Within optB86b-vdW, the HfSe$_{2}$(1L)/Al$_{2}$Se$_{3}$(1L) stack (polar Al$_{2}$Se$_{3}$, α-In$_{2}$Se$_{3}$ prototype) (1×1 on 1×1, polar layer lattice-matched by strain and polarized toward HfSe$_{2}$, contact on its tetrahedral side) (remark: not checked against measurements; rough, as the gap is nearly or fully closed) is found to have a VBM relative to the vacuum level above of -5.154 eV and an E$_{CBM}$ − E$_{vac}$ (top side) of -5.151 eV. a monolayer of NbOBr$_{2}$ isostructural with NbOI$_{2}$ (uniaxially strained by +2% along the M–O chains, halogen-bridged direction fixed, relaxation started from a polar structure) was studied in HSE06 on r2SCAN+rVV10 geometries (remark: not checked against measurements), where its valence band maximum relative to the vacuum above (at X) equals -6.397 eV and its conduction band minimum at Y relative to the top vacuum level equals -4.396 eV. Within rev-vdW-DF2, a bilayer of ZrSSe (S-Zr-Se from the bottom) in AbC BcA stacking (sites lettered from the bottom, anions in capitals) (remark: not checked against measurements) is found to have a VBM relative to the vacuum level above of -6.008 eV and an E$_{CBM}$ − E$_{vac}$ (top side) of -5.527 eV. a parallel bilayer of H-WTe2 on HfS2 in AbC BcB stacking (stacking listed bottom to top, anions in uppercase, layers strained to a common in-plane lattice constant) was studied in LDA (remark: not checked against measurements; rough, as the gap is nearly or fully closed), where its VBM relative to the vacuum level above equals -5.028 eV and its E$_{CBM}$ − E$_{vac}$ (top side) equals -5.050 eV. a parallel bilayer of GaSe-type AlTe in AbbA BccB stacking (stacking sequence read from the bottom up, capital letters denote anions) was studied in LDA (remark: not checked against measurements), where its VBM relative to the vacuum level above equals -5.175 eV and its E$_{CBM}$ − E$_{vac}$ (top side) equals -3.916 eV. a bilayer of α-In2Se3-type Al2Te3 (fourfold side down) in AbBcA CbBaC stacking (sites lettered from the bottom, anions in capitals) was studied in optB86b-vdW (remark: not checked against measurements; rough, as the gap is nearly or fully closed), where its VBM relative to the vacuum level above equals -5.666 eV and its E$_{CBM}$ − E$_{vac}$ (top side) equals -5.646 eV. Within r2SCAN+rVV10, a bilayer of H-MoSTe (Te-Mo-S from the bottom) on H-MoSTe (S-Mo-Te from the bottom) in AbA BcB stacking (sites lettered from the bottom, anions in capitals) (remark: not checked against measurements) is found to have a valence band edge E$_{v}$ at the zone centre relative to the vacuum above the top surface of -6.072 eV, a fraction of the VBM probability density in layer 1 from the bottom of 39 %, a fraction of the VBM probability density in layer 2 from the bottom of 61 %, a conduction-band minimum (CBM) located 0.59 of the way from Γ to K, measured from the upper-surface vacuum level of -5.040 eV, a wavefunction weight on layer 1 from the bottom at the conduction band edge E$_{c}$ of 57 % and a wavefunction weight on layer 2 from the bottom at the conduction band edge E$_{c}$ of 43 %. a bilayer of SnSSe (S-Sn-Se from the bottom) in AbC BaC stacking (stacking sequence read from the bottom up, capital letters denote anions) was studied in optB86b-vdW (remark: not checked against measurements), where its VBM relative to the vacuum level above equals -5.957 eV and its E$_{CBM}$ − E$_{vac}$ (top side) equals -5.251 eV. a bilayer of MoSiGeN4 (N-Ge-N-Mo-N-Si-N from the bottom) on MoSiGeN4 (N-Si-N-Mo-N-Ge-N from the bottom) in AbBcBbA BcCaCcB stacking (stacking sequence read from the bottom up, capital letters denote anions) was studied in rev-vdW-DF2 with spin-orbit coupling (remark: not checked against measurements), where its valence band edge E$_{v}$ at the zone centre relative to the vacuum above the top surface equals -5.251 eV, its fraction of the VBM probability density in layer 1 from the bottom equals 67 %, its fraction of the VBM probability density in layer 2 from the bottom equals 33 %, its conduction band minimum at K relative to the top vacuum level equals -4.065 eV, its wavefunction weight on layer 1 from the bottom at the conduction band edge E$_{c}$ equals 0.00 % and its wavefunction weight on layer 2 from the bottom at the conduction band edge E$_{c}$ equals 100 %. Within LDA, a bilayer of MoSiGeN4 (N-Si-N-Mo-N-Ge-N from the bottom) on WSi2N4 in AbBcBbA CbBaBbC stacking (sites lettered from the bottom, anions in capitals, strained to a common lattice) (remark: not checked against measurements) is found to have a VBM relative to the vacuum level above of -5.823 eV and an E$_{CBM}$ − E$_{vac}$ (top side) of -4.498 eV. Within LDA, a bilayer of GaSe-type GaInSe2 (Se-In-Ga-Se from the bottom) on SnSe2 in AbC BccB stacking (stacking listed bottom to top, anions in uppercase, layers strained to a common in-plane lattice constant) (remark: not checked against measurements) is found to have a VBM relative to the vacuum level above of -5.742 eV and an E$_{CBM}$ − E$_{vac}$ (top side) of -5.190 eV. a bilayer of BiTeI (I-Bi-Te from the bottom) on BiTeI (Te-Bi-I from the bottom) in AbC AbC stacking (sites lettered from the bottom, anions in capitals) was studied in optB86b-vdW (remark: not checked against measurements), where its VBM relative to the vacuum level above equals -5.653 eV and its E$_{CBM}$ − E$_{vac}$ (top side) equals -4.203 eV. Within optB86b-vdW, an untwisted (0°) bilayer of MgBr$_{2}$ atop ZrSe$_{2}$ with the bottom-to-top stacking sequence AbC BcA (stacking listed bottom to top, anions in uppercase, layers strained to a common in-plane lattice constant) (remark: not checked against measurements) is found to have a VBM relative to the vacuum level above of -5.669 eV and an E$_{CBM}$ − E$_{vac}$ (top side) of -5.197 eV. Within PBEsol, Janus monolayer Pb$_{2}$SSe of SnS type with Pb–S in the top sublayer and Pb–Se in the bottom sublayer (relaxed from a polar start) (remark: not checked against measurements; it has no polar well) is found to have a VBM relative to the vacuum level above of -4.320 eV. a bilayer of GaSe-type GaInS2 (S-Ga-In-S from the bottom) on GaSe-type GaInS2 (S-In-Ga-S from the bottom) in AbbA CbbC stacking (sites lettered from the bottom, anions in capitals) was studied in optB86b-vdW (remark: not checked against measurements), where its VBM relative to the vacuum level above equals -6.410 eV and its E$_{CBM}$ − E$_{vac}$ (top side) equals -4.935 eV. Within LDA, a bilayer of GaSe-type GaInS2 (S-In-Ga-S from the bottom) on SnSe2 in AbC AccA stacking (stacking listed bottom to top, anions in uppercase, layers strained to a common in-plane lattice constant) (remark: not checked against measurements) is found to have a VBM relative to the vacuum level above of -5.636 eV and an E$_{CBM}$ − E$_{vac}$ (top side) of -5.031 eV. Within rev-vdW-DF2 with spin-orbit coupling, parallel bilayer ZnI$_{2}$ (CdI$_{2}$ prototype) in the eclipsed AA stacking AbC AbC (stacking sequence read from the bottom up, capital letters denote anions) (remark: not checked against measurements) is found to have a valence band edge E$_{v}$ at the zone centre relative to the vacuum above the top surface of -5.871 eV, a fraction of the VBM probability density in layer 1 from the bottom of 50 %, a fraction of the VBM probability density in layer 2 from the bottom of 50 %, a conduction band edge at M with respect to the vacuum level above the slab of -4.319 eV, a wavefunction weight on layer 1 from the bottom at the conduction band edge E$_{c}$ of 50 % and a wavefunction weight on layer 2 from the bottom at the conduction band edge E$_{c}$ of 50 %. a bilayer of PtSSe (S-Pt-Se from the bottom) on SnS2 in AbC AbC stacking (sites lettered from the bottom, anions in capitals, strained to a common lattice) was studied in r2SCAN+rVV10 (remark: not checked against measurements), where its valence band edge E$_{v}$ relative to the upper vacuum level (at fractional position 0.28 along the line from Γ to K) equals -5.688 eV, its fraction of the VBM probability density in layer 1 from the bottom equals 13 %, its fraction of the VBM probability density in layer 2 from the bottom equals 87 %, its conduction band edge at M with respect to the vacuum level above the slab equals -4.555 eV, its wavefunction weight on layer 1 from the bottom at the conduction band edge E$_{c}$ equals 94 % and its wavefunction weight on layer 2 from the bottom at the conduction band edge E$_{c}$ equals 6 %. Within HSE06 on r2SCAN+rVV10 geometries, a bilayer of boron phosphide on MoSSe (S-Mo-Se from the bottom) in AbA Cb stacking (stacking listed bottom to top, anions in uppercase, layers strained to a common in-plane lattice constant) (remark: not checked against measurements) is found to have a K-point valence band edge referenced to the upper vacuum level of -5.318 eV, a fraction of the VBM probability density in layer 1 from the bottom of 67 %, a fraction of the VBM probability density in layer 2 from the bottom of 33 %, a conduction band minimum at K relative to the top vacuum level of -4.155 eV, a wavefunction weight on layer 1 from the bottom at the conduction band edge E$_{c}$ of 4 % and a wavefunction weight on layer 2 from the bottom at the conduction band edge E$_{c}$ of 96 %. the NbOI$_{2}$-type phase of monolayer NbOI$_{2}$ (uniaxially strained by +4% along the M–O chains, halogen-bridged direction fixed, relaxation started from a polar structure) was studied in r2SCAN+rVV10 (remark: not checked against measurements), where its valence band maximum relative to the vacuum above (at X) equals -5.541 eV and its conduction band minimum at Y relative to the top vacuum level equals -4.112 eV. Within HSE06 on r2SCAN+rVV10 geometries, monolayer SnSe2 on a polar monolayer of α-In2Se3-type In2Te3 (2×2 on √3×√3 cells, rotated by 30°, the polar layer strained to fit, the polar layer's dipole towards SnSe2, which lies on its fourfold side) (remark: not checked against measurements; rough, as the gap is nearly or fully closed) is found to have a valence band maximum relative to the vacuum above (at 0.50 of the way from Γ to K in the supercell's folded zone) of -5.165 eV, a fraction of the VBM probability density in layer 1 from the bottom of 100 %, a fraction of the VBM probability density in layer 2 from the bottom of 0.00 %, an E$_{C}$(supercell Γ) − E$_{vac}$(top) of -5.112 eV, a wavefunction weight on layer 1 from the bottom at the conduction band edge E$_{c}$ of 1 % and a wavefunction weight on layer 2 from the bottom at the conduction band edge E$_{c}$ of 99 %. Within optB86b-vdW, a single sheet of AlSe in the GaSe structure type on a polar single sheet of Ga$_{2}$Se$_{3}$ in the α-In$_{2}$Se$_{3}$ structure type (1×1 on 1×1 supercell, polar layer strained to match, its dipole pointing toward the GaSe-type AlSe on its fourfold side) (remark: not checked against measurements) is found to have a VBM relative to the vacuum level above of -4.860 eV and an E$_{CBM}$ − E$_{vac}$ (top side) of -4.075 eV. Within rev-vdW-DF2 with spin-orbit coupling, a bilayer of HfSSe (S-Hf-Se from the bottom) in AbC AcB stacking (stacking sequence read from the bottom up, capital letters denote anions) (remark: not checked against measurements) is found to have a valence band edge E$_{v}$ at the zone centre relative to the vacuum above the top surface of -5.714 eV, a fraction of the VBM probability density in layer 1 from the bottom of 73 %, a fraction of the VBM probability density in layer 2 from the bottom of 27 %, a conduction band edge at M with respect to the vacuum level above the slab of -5.227 eV, a wavefunction weight on layer 1 from the bottom at the conduction band edge E$_{c}$ of 14 % and a wavefunction weight on layer 2 from the bottom at the conduction band edge E$_{c}$ of 86 %. a 4-layer stack of MoSi2N4 in AbBcBbA CaAbAaC AbBcBbA BcCaCcB stacking (sites lettered from the bottom, anions in capitals) was studied in LDA (remark: not checked against measurements), where its VBM relative to the vacuum level above equals -5.251 eV and its E$_{CBM}$ − E$_{vac}$ (top side) equals -3.813 eV. Within HSE06 on r2SCAN+rVV10 geometries, a Janus WSSe homobilayer with atomic sequence Se-W-S-S-W-Se and stacking sequence AbA BcB from bottom to top (ε$_{biaxial}$ = -2%, registry given bottom first, anions in caps) (remark: not checked against measurements) is found to have a valence band edge E$_{v}$ at the zone centre relative to the vacuum above the top surface of -5.106 eV, a fraction of the VBM probability density in layer 1 from the bottom of 48 %, a fraction of the VBM probability density in layer 2 from the bottom of 52 %, a conduction-band minimum (CBM) located 0.53 of the way from Γ to K, measured from the upper-surface vacuum level of -3.259 eV, a wavefunction weight on layer 1 from the bottom at the conduction band edge E$_{c}$ of 59 % and a wavefunction weight on layer 2 from the bottom at the conduction band edge E$_{c}$ of 41 %. α-In$_{2}$Se$_{3}$-type monolayer Ga$_{2}$SSe$_{2}$ (S-Ga-Se-Ga-Se, bottom to top) (polar initial geometry, 4-coordinated metal lower and 6-coordinated metal upper, then relaxed) was studied in LDA (remark: not checked against measurements), where its VBM relative to the vacuum level above equals -6.010 eV and its E$_{CBM}$ − E$_{vac}$ (top side) equals -5.354 eV. Within optB86b-vdW, a bilayer of ZrSSe (Se-Zr-S from the bottom) on ZrSe2 in AbC BaC stacking (sites lettered from the bottom, anions in capitals, strained to a common lattice) (remark: not checked against measurements) is found to have a VBM relative to the vacuum level above of -5.676 eV and an E$_{CBM}$ − E$_{vac}$ (top side) of -5.378 eV. Within r2SCAN+rVV10, a 6-layer stack of BN in Ab Bc Ca Bc Ca Ab stacking (stacking sequence read from the bottom up, capital letters denote anions) (remark: not checked against measurements) is found to have a K-point valence band edge referenced to the upper vacuum level of -5.730 eV, a fraction of the VBM probability density in layer 1 from the bottom of 100 %, a fraction of the VBM probability density in layer 2 from the bottom of 0.00 %, a fraction of the VBM probability density in layer 3 from the bottom of 0.00 %, a fraction of the VBM probability density in layer 4 from the bottom of 0.00 % and a fraction of the VBM probability density in layer 5 from the bottom of 0.00 %. Within r²SCAN, single-layer Al$_{2}$Se$_{3}$ with an α-In$_{2}$Se$_{3}$-type structure (polar initial geometry, 4-coordinated metal lower and 6-coordinated metal upper, then relaxed) (remark: not checked against measurements) is found to have a VBM relative to the vacuum level above of -6.863 eV and an E$_{CBM}$ − E$_{vac}$ (top side) of -4.806 eV. Within r2SCAN+rVV10, the ZrSSe-on-SnS$_{2}$ bilayer, AbC AbC stacked, with the ZrSSe layer ordered S-Zr-Se upward (stacking listed bottom to top, anions in uppercase, layers strained to a common in-plane lattice constant) (remark: not checked against measurements) is found to have a valence band edge E$_{v}$ at the zone centre relative to the vacuum above the top surface of -6.169 eV, a fraction of the VBM probability density in layer 1 from the bottom of 0.00 %, a fraction of the VBM probability density in layer 2 from the bottom of 100 %, a conduction band edge at M with respect to the vacuum level above the slab of -5.361 eV, a wavefunction weight on layer 1 from the bottom at the conduction band edge E$_{c}$ of 43 % and a wavefunction weight on layer 2 from the bottom at the conduction band edge E$_{c}$ of 57 %. a bilayer of GaSe-type GaInSe2 (Se-In-Ga-Se from the bottom) on ZrSe2 in AbC BaaB stacking (stacking listed bottom to top, anions in uppercase, layers strained to a common in-plane lattice constant) was studied in rev-vdW-DF2 (remark: not checked against measurements), where its VBM relative to the vacuum level above equals -5.677 eV and its E$_{CBM}$ − E$_{vac}$ (top side) equals -5.093 eV. Within rev-vdW-DF2 with spin-orbit coupling, a Janus MoSSe homobilayer with atomic sequence Se-Mo-S-S-Mo-Se and stacking sequence AbA BcB from bottom to top (ε$_{biaxial}$ = +4%, registry given bottom first, anions in caps) (remark: not checked against measurements) is found to have a valence band edge E$_{v}$ at the zone centre relative to the vacuum above the top surface of -4.743 eV, a fraction of the VBM probability density in layer 1 from the bottom of 46 %, a fraction of the VBM probability density in layer 2 from the bottom of 54 %, a conduction band minimum at K relative to the top vacuum level of -4.527 eV, a wavefunction weight on layer 1 from the bottom at the conduction band edge E$_{c}$ of 100 % and a wavefunction weight on layer 2 from the bottom at the conduction band edge E$_{c}$ of 0.00 %.